First-principles data

OH-terminated α-cristobalite SiO₂(101) with 4.9 single Si-OH groups per nm², band of the bend of OH bonded to Hf and Si (mixed with the Si-O stretch of OH bonded to Si; one mode per cell) at the reacting site before the step O-Hf(OMe)3* + H2S → O-Hf(OMe)2(SH)* + MeOH (earlier: Hf(OMe)4 monomer binds at O-H and loses OMe as MeOH), cell covering 1.6 square nanometres by DFT-PBEsol (remark: not checked against measurements) -> infrared band strength per cell for out-of-plane polarisation 140 km/mol
bare Ru(0001), band of the antisymmetric deformation of CH3 bonded to Ga (4 modes per cell) at the reacting site after the step GaMe3 → GaMe2* + Me*, 1.0 nm² cell by rev-vdW-DF2 (remark: not checked against measurements; the product may have lower forms) -> infrared band strength per cell for out-of-plane polarisation 0.2 km/mol